At the HSEsol level, CuSnSr (No. 194) shows a D(E) averaged from about 0.2 eV below to about 0.2 eV above EF of 0.555 states/eV per atom, a C11 of 69.34 GPa, a C12 of 75.32 GPa, a C13 of 28.18 GPa, a C33 of 56.95 GPa and a C44 of 26.47 GPa.
At the r²SCAN+D3(BJ) level, S (No. 166) (at 1.5 GPa) shows a D(E) averaged from about 0.2 eV below to about 0.2 eV above EF of 0.304 states/eV per atom and an average electron speed at the Fermi level of 8.813 10⁵ m/s.
At the DFT (PBEsol) level, ordered Cd₀.₅Hg₀.₅Se (No. 123) (on the lattice of CdHgS2) shows a D(E) averaged from about 0.2 eV below to about 0.2 eV above EF of 0.293 states/eV per atom, an average electron speed at the Fermi level of 7.234 10⁵ m/s, a VRH shear modulus G of 36.23 GPa, a polycrystalline Young's modulus (Hill) of 99.23 GPa, a C11 of 173.2 GPa and a C12 of 129.2 GPa.
According to vdW-DF-cx, CN₃Nb₂Zr₂ (No. 166) has a D(E) averaged from about 0.2 eV below to about 0.2 eV above EF of 0.357 states/eV per atom.
According to DFT-LDA, Hf4NbN4 (I4/m) has a D(E) averaged from about 0.2 eV below to about 0.2 eV above EF of 0.339 states/eV per atom.
At the LAK level, InO₆Sc₂Ti (No. 146) (at 4 GPa) shows a D(E) averaged from about 0.2 eV below to about 0.2 eV above EF of 0.362 states/eV per atom, a spin polarization P close to the Fermi level of 100 % and a maximum local spin moment of 0.790 μ_B.
At the DFT (r2SCAN) level, Co₃Ni (No. 194) (-1.6% uniaxial strain along [1-100]) shows a D(E) averaged from about 0.2 eV below to about 0.2 eV above EF of 0.550 states/eV per atom, a spin polarization P close to the Fermi level of -55.45 % and a maximum local spin moment of 1.844 μ_B.
At the SCAN+rVV10 level, IrN₂ (No. 58) shows a D(E) averaged from about 0.2 eV below to about 0.2 eV above EF of 0.360 states/eV per atom.
At the optB86b-vdW level, C₄SiTa₂Ti (No. 156) shows a D(E) averaged from about 0.2 eV below to about 0.2 eV above EF of 0.479 states/eV per atom.
At the LDA+SOC level, Hf (No. 229) shows a D(E) averaged from about 0.2 eV below to about 0.2 eV above EF of 1.913 states/eV per atom and an average electron speed at the Fermi level of 3.909 10⁵ m/s.
According to rev-vdW-DF2, FeMnS₂ (No. 115) (remark: doubtful) has a D(E) averaged from about 0.2 eV below to about 0.2 eV above EF of 0.665 states/eV per atom, an average electron speed at the Fermi level of 1.557 10⁵ m/s, a spin polarization P close to the Fermi level of -15.26 %, a maximum local spin moment of 2.553 μ_B, a magneto-crystalline anisotropy energy per atom (positive values indicate an easy axis) of -0.010 meV per atom and a volumetric magnetocrystalline anisotropy Kmc (positive for easy axis, negative for easy plane) of -0.095 MJ/m³.
At the rev-vdW-DF2 level, CuClI (P-1) (+0.75% uniaxial strain along [100]) shows a D(E) averaged from about 0.2 eV below to about 0.2 eV above EF of 0.576 states/eV per atom.
At the TM level, A15 PtV₃ (No. 223) (at 6 GPa) shows a D(E) averaged from about 0.2 eV below to about 0.2 eV above EF of 1.383 states/eV per atom.
According to hybrid DFT (HSE06), Fe₄SiTi₃ (No. 229) (at 15 GPa) has a D(E) averaged from about 0.2 eV below to about 0.2 eV above EF of 0.064 states/eV per atom.
According to SCAN, Al₃Cu₂ (No. 164) (+2.4% uniaxial strain along [1-100]) has a D(E) averaged from about 0.2 eV below to about 0.2 eV above EF of 0.249 states/eV per atom.
At the r²SCAN+D3(BJ) level, Hf₂Se₄Te₂V (No. 156) shows a D(E) averaged from about 0.2 eV below to about 0.2 eV above EF of 0.175 states/eV per atom, a spin polarization P close to the Fermi level of 5.31 % and a maximum local spin moment of 1.266 μ_B.